Simulation summary

## CoSi in P63/mmc
PET-OMat-S (machine-learned potential) results
ΔHf: 0.1 eV per atom
experiment: CoSi (P213): formation enthalpy -100.4 kJ/mol, or -0.5203 eV/atom (298 K)

## ordered AlSe0.5S0.5 in P3m1, +1.5% (0001) biaxial strain
r2SCAN+D3(BJ) results
strain perpendicular to the (0001) plane: -0.847 %

## hcp rhodium, at a pressure of 6 GPa
rSCAN results
density of states N(E) averaged over approximately EF ± 0.2 eV: 1.607 states/eV per atom
average Fermi velocity: 3.961 10⁵ m/s

## Al1 Ga1 In1 P3 in Cm
DFT-PBEsol results
cell volume per atom: 22 A^3/atom